Simulation summary

crystal & case & functional & remark & result \\
\hline
bare Ru(0001) surface & reaction AlH3(NMe3) → AlH2(NMe3)* + H* (AlH3(NMe3) = trihydrido(trimethylamine)aluminium) at a full inhibitor layer of aniline (bound by aniline → C6H6N* + ½ H2; 1.9 per nm²), 1.57 nm² cell, gas at 10 Pa & transition-state theory on rev-vdW-DF2//r²SCAN+rVV10 & not checked against measurements; assumes that the H is carried off; no path to this product was searched; with estimated vibrations & log10 of the net turnover frequency in s⁻¹ at 150 °C, neglecting competing reactions 4.4; log10 of the net turnover frequency in s⁻¹ at 250 °C, neglecting competing reactions 4.4; log10 of the net turnover frequency in s⁻¹ at 350 °C, neglecting competing reactions 4.3 \\
amorphous HfO$_2$ with 6.7 OH/nm² & reaction Ta(NMe2)5 → Ta(NMe2)4* + NMe2* (with one of the surface's OH pulled off it and onto the Ta, so that the unit has no bond to the surface; Ta(NMe2)5 = pentakis(dimethylamido)tantalum), 1.19 nm² cell, gas at 10 Pa & transition-state theory on optB88-vdW//r²SCAN+rVV10 & r2SCAN+rVV10 missed its lab check on sticking probabilities; a lower, reacted state exists; a product has no bond to the surface, and might desorb; crowded by its periodic images; one patch of a glass that a learned potential made; the product can fall back, so it assumes a further step that takes 1 s; with estimated vibrations & log10 of the net turnover frequency in s⁻¹ at 150 °C, neglecting competing reactions -4.0; log10 of the net turnover frequency in s⁻¹ at 250 °C, neglecting competing reactions -6.1; log10 of the net turnover frequency in s⁻¹ at 350 °C, neglecting competing reactions -7.7; log10 of the net turnover frequency in s⁻¹ at 450 °C, neglecting competing reactions -8.9 \\
amorphous SiO$_2$ with a methylated surface, used as a model of SiOCH, having 2.8 Si-CH$_3$ and 1.4 OH per square nanometer & reaction O-H* + Ru(C6H6)(chd) → O-Ru(C6H6)(chd·H)* (Ru(C6H6)(chd) = (benzene)(1,3-cyclohexadiene)ruthenium) at a full inhibitor layer of bis(dimethylamino)dimethylsilane (bound by SiMe2(NMe2)2 + H* → SiC4H12N* + C2H7N; 0.7 per nm²), 1.45 nm² cell, gas at 10 Pa & transition-state theory on r²SCAN+rVV10 & not checked against measurements; a spectator ligand has slipped on or left its metal; one patch of a glass that a learned potential made; the slab may have a lower form; with estimated vibrations & log10 of the net turnover frequency in s⁻¹ at 150 °C, neglecting competing reactions -21.3; log10 of the net turnover frequency in s⁻¹ at 250 °C, neglecting competing reactions -17.7; log10 of the net turnover frequency in s⁻¹ at 350 °C, neglecting competing reactions -15.5 \\
amorphous Si$_3$N$_4$ with surface densities of 4.3 NH$_2$ and 4.3 NH per nm² & reaction RuO4 → RuO4* (in which the surface's Si-N bond parts) at a full inhibitor layer of hexafluoroacetylacetone (enol) (bound by Hhfac + NH2* → C5HO2F6* + NH3; 1.7 per nm²), less one molecule per cell,, 1.16 nm² cell, gas at 10 Pa & transition-state theory on r²SCAN+rVV10 & not checked against measurements; a structure isn't fully relaxed; from a constrained structure, not a true saddle; its edge-sharing tetrahedra may be unusually reactive; one patch of a glass that a learned potential made; the final products' energy is unknown; the slab has a lower form; with estimated vibrations & log10 of the net turnover frequency in s⁻¹ at 150 °C, neglecting competing reactions -29.6; log10 of the net turnover frequency in s⁻¹ at 250 °C, neglecting competing reactions -23.8; log10 of the net turnover frequency in s⁻¹ at 350 °C, neglecting competing reactions -19.8 \\
clean TiN (100) facet & reaction HfCl4 → HfCl4* (between the inhibitors) at a full inhibitor layer of ethanol (bound by EtOH → C2H5O* + ½ H2; 6.7 per nm²), less one molecule per cell,, 1.78 nm² cell, gas at 10 Pa & transition-state theory on rev-vdW-DF2//r²SCAN+rVV10 & not checked against measurements; from a constrained structure, not a true saddle; the product can fall back, so it assumes a further step that takes 1 s; the top may be a constrained point on the way into the layer; with estimated vibrations & log10 of the net turnover frequency in s⁻¹ at 150 °C, neglecting competing reactions 0.1; log10 of the net turnover frequency in s⁻¹ at 250 °C, neglecting competing reactions -1.0; log10 of the net turnover frequency in s⁻¹ at 350 °C, neglecting competing reactions -2.9 \\
amorphous Al$_2$O$_3$ with 7.2 OH/nm² & reaction O-H* + MoOF4 → O-MoOF3* + HF at a full inhibitor layer of bis(dimethylamino)dimethylsilane (bound by SiMe2(NMe2)2 + H* → SiC4H12N* + C2H7N; 1.8 per nm²), less one molecule per cell,, 1.11 nm² cell, gas at 10 Pa & transition-state theory on r²SCAN+rVV10 & not checked against measurements; its electronic state is in doubt; one patch of a glass that a learned potential made; the slab has a lower form; with estimated vibrations & log10 of the net turnover frequency in s⁻¹ at 250 °C, neglecting competing reactions 4.2; log10 of the net turnover frequency in s⁻¹ at 400 °C, neglecting competing reactions 4.2; log10 of the net turnover frequency in s⁻¹ at 550 °C, neglecting competing reactions 4.1 \\
amorphous Ta2O5 with 4.7 OH per nm² & reaction Hf(NEtMe)4 → Hf(NEtMe)3* + NEtMe* (Hf(NEtMe)4 = tetrakis(ethylmethylamido)hafnium), 1.27 nm² cell, gas at 10 Pa & transition-state theory on optB88-vdW//r²SCAN+rVV10 & r2SCAN+rVV10 missed its lab check on sticking probabilities; crowded by its periodic images; one patch of a glass that a learned potential made; other bonds change too; the product can fall back, so it assumes a further step that takes 1 s; the slab has a lower form; with estimated vibrations & log10 of the net turnover frequency in s⁻¹ at 150 °C, neglecting competing reactions -3.2; log10 of the net turnover frequency in s⁻¹ at 250 °C, neglecting competing reactions -2.6; log10 of the net turnover frequency in s⁻¹ at 350 °C, neglecting competing reactions -3.7; log10 of the net turnover frequency in s⁻¹ at 450 °C, neglecting competing reactions -5.7 \\
bare W(110) & reaction Hf(NEtMe)4 → Hf(NEtMe)3* + NEtMe* (Hf(NEtMe)4 = tetrakis(ethylmethylamido)hafnium) at a full inhibitor layer of butanethiol (bound by BuSH → C4H9* + S* + ½ H2; 2.7 per nm²), 1.48 nm² cell, gas at 10 Pa & transition-state theory on r²SCAN+rVV10 & not checked against measurements; the inhibitors move aside, over an unknown barrier; the product can fall back, so it assumes a further step that takes 1 s; with estimated vibrations & log10 of the net turnover frequency in s⁻¹ at 150 °C, neglecting competing reactions -29.8; log10 of the net turnover frequency in s⁻¹ at 250 °C, neglecting competing reactions -28.0; log10 of the net turnover frequency in s⁻¹ at 350 °C, neglecting competing reactions -26.8 \\